| crystal | symmetry | case | theory | result |
|---|---|---|---|---|
| tetragonal ScIr4Sn6 | I-42m, #121 | 193Ir Mössbauer spectrum | r²SCAN | iridium quadrupole splitting Δ -0.74 mm/s; zz component of the Ir electric-field-gradient tensor in its principal axis system -4.38 ×10²¹ V/m²; EFG asymmetry (Ir) 0.74 |
| tetragonal Fe2RhAu | P4/mmm, #123 | 197Au Mössbauer spectrum | r²SCAN | gold quadrupole splitting Δ 1.21 mm/s; zz component of the Au electric-field-gradient tensor in its principal axis system 11.4 ×10²¹ V/m²; EFG asymmetry (Au) 0.00 |
| LaMgIrGe2 | I-4m2 | 193Ir Mössbauer spectrum | r²SCAN | iridium quadrupole splitting Δ -0.33 mm/s; zz component of the Ir electric-field-gradient tensor in its principal axis system -2.15 ×10²¹ V/m²; EFG asymmetry (Ir) 0.00 |
| Ca2IrAuC | P4/mmm | 197Au Mössbauer spectrum | r²SCAN | gold quadrupole splitting Δ 0.57 mm/s; zz component of the Au electric-field-gradient tensor in its principal axis system 5.42 ×10²¹ V/m²; EFG asymmetry (Au) 0.00 |
| orthorhombic Ti6AuC4 | Cmcm, #63 | 197Au Mössbauer spectrum | r²SCAN | gold quadrupole splitting Δ 2.81 mm/s; zz component of the Au electric-field-gradient tensor in its principal axis system 24.9 ×10²¹ V/m²; EFG asymmetry (Au) 0.62 |
| rhombohedral Y3Ni8Ir | R-3m, #166 | 193Ir Mössbauer spectrum | r²SCAN | iridium quadrupole splitting Δ -3.94 mm/s; zz component of the Ir electric-field-gradient tensor in its principal axis system -25.6 ×10²¹ V/m²; EFG asymmetry (Ir) 0.00 |
| monoclinic IrHBr4 | C2/c, #15 | 193Ir Mössbauer spectrum | r²SCAN+rVV10 | iridium quadrupole splitting Δ 0.73 mm/s; zz component of the Ir electric-field-gradient tensor in its principal axis system 4.72 ×10²¹ V/m²; EFG asymmetry (Ir) 0.16 |
| orthorhombic WRuIr2 | Cmcm, #63 | 193Ir Mössbauer spectrum | r²SCAN | iridium quadrupole splitting Δ -1.29 mm/s; zz component of the Ir electric-field-gradient tensor in its principal axis system -8.25 ×10²¹ V/m²; EFG asymmetry (Ir) 0.32 |